Computed values

With r²SCAN molecular dynamics, we obtain for the recoil ejection of HfF2 from the surface of hydroxylated monoclinic HfO2(-111), with 2.3 terminal OH and 2.3 bridging OH per nm², then modified (OH replaced by F: 3.1 per nm²) (kick along the outward normal to the group HfF2 as a whole with ligands that it shared with its neighbours, which has 5 Hf-O and 1 F-Hf bonds to the surface and whose Hf lies 1.85 Å below the highest atom, 1.31 nm² cell at 0 K, one trajectory after a recoil of 17.37 eV, the departing fragment being the kicked atoms with any ligands that hung on them, less any that have broken away) (remark: may be off, as the trajectory didn't conserve energy well) a force pulling the departing fragment back (at 13.3 fs) of 5.48 eV/Å, a force pulling the departing fragment back (at 28.3 fs) of 5.82 eV/Å, a force pulling the departing fragment back (at 43.3 fs) of 5.40 eV/Å, a force pulling the departing fragment back (at 61.3 fs) of 6.79 eV/Å, a force pulling the departing fragment back (at 85.3 fs) of 5.46 eV/Å and a force pulling the departing fragment back (at 116.8 fs) of 3.82 eV/Å.